DFT results

formula; theory; remark; energy change of the surface reaction, each species adsorbed on its own [eV]
the reaction cyclo[CH2CH2CHCHCH2CHCHCH]* → cyclo[CH2CH2CHCHCHCHCHCH]* + H* on Al/Cu-terminated η2-CuAl(001) (axes b < c < a); RPBE//rev-vdW-DF2; not checked against measurements; -0.17